Task: estimate the DFT-PBEsol result for ZrTi$_{2}$O$_{6}$ in No. 5 (+1.5% biaxial strain in the (100) plane).
Answer: unit cell dimension a 10.23 Å, length of lattice vector b 5.815 Å, cell length c 6.503 Å, ρ$_{calc}$ 2.430 g/cm3, ⟨d$_{NN}$⟩ 1.825 Å and shortest Zr nearest-neighbour distance 1.956 Å
As measured, unstrained ZrTi2O6 (srilankite, Pbcn) has a density of 4.77 g/cm³.

Q: What does AM05 give for CsLi$_{2}$CuO$_{2}$ in No. 139?
A: The m$_{e}$* is 0.52 m_0.

Task: estimate the DFT-r2SCAN result for HfSiO4 in P2 (-0.75% uniaxial strain along [010]).
Answer: strain-induced change in total energy 0.209 meV atom⁻¹ and tension-positive uniaxial stress -0.428 GPa

Q: What does PET-MAD-S 1.6 (machine-learned potential) give for GaSr$_{2}$VO$_{6}$ in No. 123?
A: The average volume per atom is 11.5 A^3/atom.

Task: estimate the DFT-r2SCAN result for InAu$_{2}$Sb$_{3}$ in No. 156 (at 1.5 GPa) (remark: doubtful).
Answer: average volume per atom 30.0 A^3/atom

Q: What does TPSS give for YHfCoNi in No. 26?
A: The N(E) within ~0.2 eV of E$_{F}$ is 0.771 states/eV per atom.

Q: What does DFT-r2SCAN give for Ti$_{3}$V$_{2}$CN$_{4}$ in No. 160 (at 12 GPa)?
A: The N(E) within ~0.2 eV of E$_{F}$ is 0.451 states/eV per atom.

Task: estimate the PET-OMat-S (machine-learned potential) result for RuNi2Pb in Fm-3m.
Answer: C$_{11}$ 127.6 GPa, C$_{12}$ 166.0 GPa and C$_{44}$ 68.77 GPa